Simulation summary

Within r2SCAN+rVV10, the (201) surface of antipolar orthorhombic (Pbca) HfO2 (long axis a, bare, lowest termination found) (remark: not checked against measurements) is found to have a surface energy of 1.99 J/m².
Within r2SCAN+rVV10, the (010) facet of monoclinic Hf₀.₅Zr₀.₅O₂ (space group P21/c) (with water at a chemical potential of -1.5 eV from a free molecule's energy at 0 K, lowest termination found) (remark: this method missed its lab check) is found to have a surface energy of 1.65 J/m².
Within r2SCAN+rVV10, the (010) surface of antipolar orthorhombic (Pbca) ZrO2 (long axis a, with water at a chemical potential of -1.0 eV from a free molecule's energy at 0 K, lowest termination found) (remark: this method missed its lab check) is found to have a surface energy of 1.17 J/m².